{"formula": "Zn₂SiTe₄", "sg": "I-42m", "xc": "HSE06 with spin-orbit coupling", "share of Rashba's pattern in the conduction edge's spins in HSE06 [%]": 0.00, "share of the conduction edge's spins on one axis in HSE06 [%]": 50, "overall share of the conduction edge's spins on one axis in HSE06 [%]": 50, "valley splitting of the valence edge in HSE06 [meV]": 0.000, "excess of the least direct gap over the band gap with spin-orbit coupling in HSE06 [eV]": 0.57}